First-principles data

MACE-MPA-0+D3(BJ) (machine-learned potential) run on Lu1 O8 Sc1 Ta2 in P2 finished: Hill shear modulus = 62.31 GPa, E_VRH = 164.7 GPa, Poisson's ratio νH in the Hill approximation = 0.322, polycrystalline longitudinal sound velocity = 5.401 km s⁻¹, shear sound speed (polycrystalline) = 2.769 km s⁻¹, Debye temperature from elastic constants = 402.4 K
SevenNet-l3i5+D3(BJ) (machine-learned potential) run on Cd1 O2 Zn1 in R3m, (11-20) in-plane biaxial strain of +1%, no out-of-plane cell relaxation finished: lowest q = 0 optical phonon frequency ν_opt (minus sign if imaginary) = 63.85 cm-1
DFT (r2SCAN) run on Hf2 S7 Se1 Sn2 in Cm, +3% uniaxial strain parallel to [001] finished: total energy per atom referenced to zero strain = 4.188 meV atom⁻¹, σ (uniaxial, tension positive) = 1.895 GPa
r2SCAN+rVV10+SOC run on WO2 in P63/mmc finished: calculated minimum direct band gap = 1.556 eV
DFT (LDA) run on Al3Mn in Pm-3m finished: magnetic moment = 0.48 μ_B/atom
SevenNet-l3i5 (machine-learned potential) run on Re1 S8 Ti1 W2 in P3m1 (remark: doubtful: it includes the strain energy of another functional's geometry) finished: E_f = -0.75 eV per atom
MEAM (force field) run on MnFe6Co in P4/mmm, -1.5% biaxial strain in the (001) plane, other dimensions held finished: total energy per atom referenced to zero strain = 6.645 meV atom⁻¹, avg. in-plane stress (+ = tension) = -6.273 GPa
DFT (PBE) run on Hf1 N4 Ti3 in P4/mmm, (100) in-plane biaxial strain of +3%, no out-of-plane cell relaxation finished: nearest-neighbor distance averaged over all atoms = 2.147 angstrom, d_min(Ti–first shell) = 2.064 angstrom, longest Ti–neighbour distance in the first coordination sphere = 2.395 angstrom